Calculations on zirconium diselenide (space group P-3m1, No. 164) with a calculation of effective masses (r2SCAN on HSE06+D3's structure, without spin-orbit coupling) yield a mean hole effective mass mh* of 0.39 m₀, an electron effective mass for density of states calculations of 1.40 m₀, an electron effective mass in the lightest direction of 0.38 m₀, an electron effective mass in the heaviest direction of 0.97 m₀, a CB to CB+1 separation ΔE at the CBM k-point of 2.56 eV and a hole DOS mass of 0.74 m₀.